Computed values

Formula, Case, Functional, Remark, Result
(101) surface of α-cristobalite SiO2 with 4.9 Q³ silanols per nm², "reaction O-AlBr2* + H2O → O-AlBr(OH)* + HBr (co-reactant's ligand exchange; following O-H* + AlBr3 → O-AlBr2* + HBr; the grafted Al is bonded to one O and one OH of the surface), slab area 1.63 nm² per cell", r2SCAN+rVV10, the saddle covers only part of the step, TS bond length of the new H-Br bond 2.01 angstrom; TS bond length of the new Al-O bond 1.85 angstrom; TS bond length of the scissile O-H bond 1.03 angstrom; TS bond length of the scissile Al-Br bond 3.23 angstrom
amorphous In-Ga-Zn oxide (In:Ga:Zn = 1:3:6), "O atom (bonded to 2 Ga and 1 Zn; 2.96 Å from the defect) at an O vacancy with one H 3.7 Å away (charge -1; as H on metal; the missing O was bonded to 1 Ga and 3 Zn; the metals nearest to the vacant site are Ga at 1.3 Å, Ga at 1.7 Å, Zn at 2.3 Å, Zn at 3.3 Å and Zn at 3.4 Å)", HSE06 on r2SCAN geometries, "such values missed their lab check; a learned potential made the glass; metals trap two of the electrons, and in HSE06 such forms are almost never as stable as charge +1; the sign means little, as η is near 1", C_Q(¹⁷O) 3.30 MHz
chd* → cyclo[CH2CHCHCHCHCH]* + H* on Ir(111) at a PF3 precoverage of 2.9 nm⁻², "1.03 nm² cell, chd: 1,3-cyclohexadiene", harmonic transition-state theory on r2SCAN+rVV10//rev-vdW-DF2, "the same calculation in rev-vdW-DF2 missed its lab check on clean surfaces' barriers; may be too fast, as any rise to the separated fragments isn't counted", log10 of the forward rate constant in s⁻¹ at 200 °C 8.2; log10 of the forward rate constant in s⁻¹ at 300 °C 9.0; log10 of the forward rate constant in s⁻¹ at 400 °C 9.7
InP (F-43m) with 6.25% of the In atoms replaced by Tl (1.2×10²¹ cm⁻³), "periodic dopant array, charge state q = 0, cell fixed to the undoped r2SCAN+rVV10 lattice, no SOC", r2SCAN meta-GGA, the same calculation in HSE06 missed its lab check, theoretical doping-induced band gap change between the host-like band edges -0.113 eV